Calculated properties

[r2SCAN on r2SCAN+rVV10 geometries] hydroxylated monoclinic HfO₂(1̄11) surface (2.3 terminal OH/nm², 2.3 bridging OH/nm²), Hf atom (bonded to 12 C) of intact adsorbed HfCp2Me2, adsorbed at an areal density of 0.76/nm²: net Bader charge of the hafnium atom in the ground state = 2.11 e, final-state Bader charge of Hf, including the core-hole charge = 1.97 e, increase in the adsorbate's Bader electron population with the core hole (an overestimate of the charge transfer) = 0.12